Si3 W5 (space group No. 140), off-stoichiometric, +0.2 at.% W / RPBE + dilute-defect thermodynamics (remark: the same calculation in r2SCAN missed its lab check on diffusion in compounds) / in-plane (⟂ c) effective diffusion activation energy at 300 °C, W vacancy mechanism, including formation and migration terms 4.72 eV / E<sub>a</sub>,eff(Si_i, basal, 300 °C), formation + migration 6.50 eV
surface reaction CH<sub>3</sub>NH_ads → CH<sub>2</sub>NH_ads + H_ads on single-crystal Mo(110) / harmonic transition-state theory on RPBE//rev-vdW-DF2 / decadic logarithm of the forward rate coefficient in s⁻¹ at 200 °C 6.2 / decadic logarithm of the forward rate coefficient in s⁻¹ at 300 °C 7.4 / decadic logarithm of the forward rate coefficient in s⁻¹ at 400 °C 8.2 / log₁₀(k_−1/s⁻¹), reverse step, per site with θ = 1 for each reacting adsorbate, T = 300 °C 3.3
amorphous In-Ga-Zn oxide (In:Ga:Zn = 4:1:1), In atom (neighbours O at 2.04, 2.05, 2.09, 2.13 and 2.21 Å; nearest metal Ga at 2.99 Å; 3.76 Å from the defect) at an O vacancy (charge +2; the missing O was bonded to 4 In; nearest metals In at 2.2 Å, In at 2.2 Å, In at 2.7 Å, In at 3.4 Å and In at 3.7 Å) / DFT-r2SCAN (remark: not checked against measurements; a learned potential made the glass; includes a lasting rearrangement of the glass; without the cell's charged background, about 0.2 eV higher per unit of positive charge; with the core hole its sign may differ) / initial-state chemical shift of the In 1s binding energy from its mean in the defect-free film -0.69 eV / initial-state chemical shift of the In 1s XPS binding energy from the same atom's defect-free value -0.65 eV
Pca2_1 Hf<sub>0.5</sub>Zr<sub>0.5</sub>O<sub>2</sub> (111) slab in vacuum (3 cation layers), polarization along c, alternating Hf and Zr planes, 1×2 supercell, 1 O²⁻ moved from the negative to the positive surface per 91 Å² cell / HSE06 on r2SCAN+rVV10 geometries (remark: this method missed its lab check; the k-mesh can miss a band edge) / ionization energy from the bulk VBM at the positive polar surface 8.05 eV / ionisation energy from the bulk band edge (polarisation's negative face) 7.86 eV
Pca2_1 ZrO<sub>2</sub> (111) slab in vacuum (8 cation layers), uncapped clean surfaces, c-axis polar / r2SCAN on r2SCAN+rVV10 geometries (remark: not checked against measurements; includes the effect of the field from its faces' net charge) / slab energy in excess of the bulk crystal divided by the total area of both surfaces 1.432 J m⁻² / energy with respect to the bulk monoclinic (P21/c) phase 305.5 meV per cation
bare W(110), C atom (in C4H10AlO; bonded to 3 H and Al) of reacted AlMe2(OiPr) (split into C4H10AlO (on W) and CH3 (on W)), coverage 0.88 per nm² / r2SCAN ΔSCF on r2SCAN+rVV10 geometries (remark: not checked against measurements; other products may be lower; a charge-transfer final state, so the main line may lie higher) / C 1s BE shift referenced to C with 3 H and one Al as bonded neighbours in Me2Al(OiPr) vapour, after addition of the adsorbate-free substrate's work function -1.05 eV / final-state (screening) part of the C 1s shift (relative to C bonded to 3 H and Al in gaseous AlMe2(OiPr), after adding the adsorbate-free surface's work function) -1.99 eV
Zr + La system (two neutral atoms in free space), in the lowest electronic state located / scalar-relativistic r2SCAN / E(HOMO) at a distance of 2.4 Å -3.22 eV
Ga1 In1 O4 Zn1 (space group No. 10), vacancy–aluminum defect pair (V<sub>Zn</sub>–Al<sub>Ga</sub>), Ga and Zn ordered in rows, charge -1, spin 1/2, about C1 symmetry, nucleus: Al with 5 O at 1.81 to 1.99 Å, part of the defect, 3.98 Å from the atom with the most spin / r2SCAN on HSE06 geometries (remark: this charge is never the stable one) / aluminum-27 nuclear quadrupole coupling eQV_zz/h 2.01 MHz / Voronoi spin population of the atom 0.000 electrons
Ruddlesden-Popper Sr<sub>3</sub>Ti<sub>2</sub>O<sub>7</sub> with 4 Sr replaced by Ca per 2 formula units, lowest arrangement found, stress-free, space group Cmc21, the ideal Ruddlesden-Popper cell's axes a ≤ b, single domain at 0 K and fixed strain / r2SCAN+rVV10 with PBEsol's Born charges and ε∞ (remark: this method missed its lab check; a very soft mode makes the permittivity uncertain along one axis; the cell is polar, so this may be a frozen ferroelectric's response) / lowest principal static dielectric constant 28.6 / intermediate principal static dielectric constant 75.0 / maximum static dielectric eigenvalue ε<sub>max</sub> 207
vacancy of Se beside a vacancy of Se across the layer in free-standing monolayer GeSe (puckered) / DFT-HSE06 / thermodynamically stable charge state with the Fermi level at mid-gap 0.00 e / upper limit of the stable charge-state range 1 e / smallest stable q (signed) -1 e
Ru(0001), with a quarter layer of O in hcp hollows (2×2), surface Ru atom (bonded to 9 Ru, and to F of the adsorbate; 1.2 Å below the adsorbate-free surface's top heavy atom) beside reacted NF3 (split into FN (on Ru) and 2 × F (on Ru)), coverage 0.99 per nm² / r2SCAN ΔSCF on r2SCAN+rVV10 geometries (remark: its lab check passed, but had no case like this; other products may be lower) / Ru 3d5/2 core-electron binding energy (CEBE) from E<sub>F</sub> on a scale anchored to one measured line 280.04 eV / E<sub>B</sub>(Ru 3d5/2) − E<sub>B</sub>(substrate Ru 3d5/2) 0.04 eV / initial-state contribution to the substrate-referenced ruthenium 3d5/2 binding-energy shift 0.12 eV / final-state contribution to the Ru 3d5/2 core-level shift relative to the substrate peak -0.08 eV
TS1 (Si(OH)<sub>3</sub>-OSi(OH)<sub>3</sub> + H<sub>2</sub>SO<sub>4</sub>, Si–O cleavage, SiO<sub>2</sub> cluster model, aq.), 3 further explicit waters, etchant at 1 mol/L, its parts already together, associative path; at this point: Si-O forms and H transfer / ωB97M-V/SMD//B3LYP-D4 / Si–O(leaving group) Wiberg bond index 0.71 / IAO charge on the central Si atom 1.91 e / intrinsic atomic orbital (IAO) charge of the departing oxygen -1.02 e / Wiberg index of the developing Si···O bond 0.25
Cu (space group No. 225), inclusion of four hexagonally stacked layers on (111), for the two interfaces together / PBEsol on r2SCAN geometries (remark: not checked against measurements) / planar fault energy 99.2 mJ/m²
2,2,6,6-tetramethyl-3,5-heptanedione (enol) adsorbed on Si(100)-(2×1), with one OH and one H on each dimer, and every OH on the same side of the row, not dissociated, surface concentration 0.42E14 cm-2 / HSE06-D3//r2SCAN+rVV10 (remark: not checked against measurements) / adsorbate binding energy E<sub>b</sub> (more negative = stronger binding) -0.88 eV
NiSi2 (space group Fm-3m) / r2SCAN + Boltzmann transport with electron-phonon scattering (remark: this method missed its lab check on Hall coefficients for a constant mean free path) / ordinary low-field Hall coefficient R<sub>H</sub> at 295 K (negative for electrons) 3.21 ×10⁻¹⁰ m³/C / Hall mobility limited by electron-phonon scattering at T = 295 K 28 cm²/(V s)
amorphous Si3N4 with 4.3 NH2 and 4.3 NH per nm², carrying the product of N-H* + Ru(C6H6)(chd) → N-Ru(C6H6)(chd·H)*, H2 adsorbed, slab cell with a surface area of 1.16 nm² / HSE06-D3(BJ)//r2SCAN+rVV10 (remark: not checked against measurements; one patch of a glass that a learned potential made; the precursor's own reaction is doubtful; the slab has a lower form) / adsorption energy for molecular (undissociated) adsorption, negative if favorable -0.16 eV
MgAl<sub>2</sub>O<sub>4</sub> spinel (space group No. 227), substitutional chromium impurity at the magnesium site (Cr<sub>Mg</sub>) / DD-RSH-CAM (remark: this method missed its lab check) / lowest value of q among the stable charge states -1 e
the gas-phase dissociation MoCl3I⁻ → MoCl3⁻ + I / ωB97M-V//ωB97X-D3(BJ) (remark: not checked against measurements) / dissociation energy D_0 2.42 eV
gaseous ZrCl4(NCMe), name: (acetonitrile)tetrachlorozirconium / ωB97M-V//ωB97X-D3(BJ) (remark: not checked against measurements) / vertical ionization energy 10.78 eV / adiabatic ionisation potential (AIP) 9.65 eV / vertical electron affinity EA_v 0.73 eV / AEA to a weakly bound anionic complex of fragments 1.38 eV / anion vertical detachment energy (anion consists of loosely bound fragments) 2.67 eV
cubic In<sub>2</sub>O<sub>3</sub>, vacancy–fluorine defect pair (V<sub>In</sub>–F<sub>O</sub>), charge -1, spin 1/2, on the In site with 6 O at a mean 2.19 Å, about C1 symmetry, nucleus: In with 6 O at 2.08 to 2.22 Å, 2.17 Å from the atom with the most spin / DFT-HSE06 (remark: this charge is never the stable one; the isotropic part lacks core polarization) / principal ¹¹⁵In hyperfine coupling constant of smallest magnitude -101 MHz / ¹¹⁵In A-tensor principal component (middle in magnitude) -103 MHz / largest-magnitude principal component of the indium-115 hyperfine interaction -111 MHz
hexagonal Laves phase LuOs<sub>2</sub>, relaxed using the r2SCAN functional / PBEsol + Boltzmann transport with a constant mean free path (remark: not checked against measurements) / transverse ordinary magnetoresistance Δρ/ρ<sub>0</sub> (three-axis mean, B × mean free path = 100 T·nm) 1.8 % / transverse ordinary magnetoresistance Δρ/ρ<sub>0</sub> (three-axis mean, B × mean free path = 1000 T·nm) 47 % / orbital LMR at B × MFP = 100 T nm (mean of three axes) 0.74 % / orbital LMR at B × MFP = 1000 T nm (mean of three axes) 16 %
Ir(111) with a quarter monolayer of O adsorbed at fcc hollows in a (2×2) pattern, surface Ir atom (bonded to O and 9 Ir, and to Mg of the adsorbate; 1.3 Å below the adsorbate-free surface's top heavy atom) beside intact adsorbed MgCp2, surface coverage 0.98 nm⁻² / RPBE ΔSCF on r2SCAN+rVV10 geometries (remark: its lab check passed, but had no case like this; partly dissociated, with a bond stretched by over 18%) / Ir 4f7/2 core-electron binding energy (CEBE) from E<sub>F</sub> on a scale anchored to one measured line 60.63 eV / E<sub>B</sub>(Ir 4f7/2) − E<sub>B</sub>(substrate Ir 4f7/2) -0.18 eV
surface reaction SiCl<sub>2</sub>SiCl<sub>3</sub>(a) → SiCl<sub>3</sub>(a) + SiCl<sub>2</sub>(a) over Si-terminated PtSi(011) (axes b < a < c) / optB88-vdW//rev-vdW-DF2 (remark: not checked against measurements) / ΔE of reaction with adsorbates at infinite separation -0.49 eV
In-Ga-Zn oxide (amorphous, 1:3:2 metal atomic ratio), Ga atom (neighbours O at 1.82, 1.83 and 1.86 Å; nearest metal Ga at 3.03 Å; 1.84 Å from the defect) with the most spin in its sphere at an O vacancy (charge +1; the missing O was bonded to 3 Ga; nearest metals Ga at 1.7 Å, Ga at 1.8 Å, Ga at 1.9 Å, Zn at 3.5 Å and Zn at 3.5 Å) / HSE06 on r2SCAN geometries (remark: a learned potential made the glass; this form is never the stable one in HSE06) / s-projected atomic spin population (PAW sphere) 0.056 electrons / p contribution to the atom's net spin in its projector augmented-wave (PAW) sphere 0.091 electrons / d spin density integrated over the atom's PAW sphere 0.012 electrons